Computed values

compound	symmetry	theory	remark	result
Tl3Bi2InS6	C2/m	r2SCAN+SOC	-	valence-band spin splitting Δ_v 0.00 meV; linear spin-splitting coefficient for holes 0.00 eV Å; spin-orbit-induced spin splitting in the conduction band 0.00 meV; conduction band spin splitting parameter α_c 0.00 eV Å
Li3PS4	Pmn21	r²SCAN	-	m*_h,a 1.4 mₑ; m_h* (∥ b) 1.8 mₑ; m_h* along c 2.6 mₑ
Nd3AgSiSe7	P63	r2SCAN+rVV10	4f levels left out	theoretical energy band gap 1.69 eV
InHfF5	Immm	r2SCAN+rVV10	-	m*_h,a 2.4 mₑ; m_h* along c 13 mₑ; m_h* (∥ b) 14 mₑ